First-principles data

tetragonal Ag2ZnSnS4 in No. 82 by DD-RSH-CAM with spin-orbit coupling -> calculated band gap 2.1 eV
tetragonal Fe2Ni5Si in No. 123 by r2SCAN -> largest atomic moment 3.05 μB, magnetisation 1.07 T, size of the spin polarisation at Fermi level 50 %, lead of parallel spins over the best other order 8 meV per magnetic atom
hexagonal ScAlO3 in No. 194 by r2SCAN -> density 3.85 g/cm³, energy above competing phases 23 meV/atom, cohesive energy 6.79 eV/atom; vs measured: ScAlO3 (perovskite, Pnma): density 4.28 g/cm³
ReAlSi in Cmcm by LDA -> net moment 0.0 μB/atom
cubic Nb3Os in No. 225 by r2SCAN -> net moment 0.0 μB/atom
GaSb, doped with 10^18.16 cm⁻³ Zn, grown at 425 °C with anion share 0.7 by VASP (PBEsol) (remark: in holes, at the solubility limit) -> log10 of the doping limit per cm³ 20.56
trigonal SrTaAsO6 in No. 149 by PBE -> net moment 0.0 μB/atom
Pd5InP in P4/mmm by r2SCAN -> volume 16 Å³/atom